When the band of the wag of GeH2 bonded to two Si (mixed with the twist of GeH2 bonded to two Si; 2 modes per cell) at the reacting site before the step H* + H* → H2(g) (with one atom from each of two neighbouring top atoms that aren't dimerised (GeH-H and GeH-H); each site atom also has an outer H) on Si(001)-(2×1):H surface (cell covering 2.4 square nanometres) is calculated with rev-vdW-DF2, the mean harmonic wavenumber weighted by IR intensity is 566 cm-1.

We ran HSE06 at r2SCAN's lattice on the H–C complex (Hᵢ–C_O) in low quartz (SiO₂) (charge +1, C1 symmetry, local vibrational mode: the only one, mainly a stretch of C-H) and found that its harmonic vibrational frequency is 3137 cm-1.

We ran rev-vdW-DF2 on the band of the bend of NH bonded to two Si (the highest in wavenumber of 3 such; one mode per cell) at the reacting site after the step N-H* + SiMe3Cl → N-SiMe2Cl* + CH4 on NH₂/NH-terminated β-Si₃N₄(0001) (6.0 NH₂ nm⁻², 6.0 NH nm⁻²) (cell covering 1.5 square nanometres) (remark: such values missed their lab check in r2SCAN+rVV10; the product may have lower forms) and found that its harmonic frequency is 1260 cm-1.

We ran RPBE at r2SCAN's lattice on C on the Si site in 3C-SiC (space group F4̄3m, #216) (3C polytype, charge 0, Td symmetry, local vibrational mode: the highest of 2, mostly of atoms other than the defect's C, in a phonon gap) (remark: its lab check passed, but had no case like this) and found that its harmonic vibrational frequency is 715 cm-1.

We ran r2SCAN+rVV10 on the band of the Hf-Cl stretch of Cl bonded to Hf (one mode per cell) at the reacting site after the step O-H* + O-HfCl3* → (O)2HfCl2* + HCl (earlier: HfCl4 binds at O-H and loses Cl as HCl) on hydroxylated m-HfO₂(1̄11) (2.3 terminal OH and 2.3 μ-OH per nm²) (cell covering 1.3 square nanometres) (remark: such values missed their lab check in r2SCAN+rVV10; the product may have lower forms) and found that its harmonic frequency is 375 cm-1 and its harmonic freq. (deuterated, H → D) is 375 cm-1.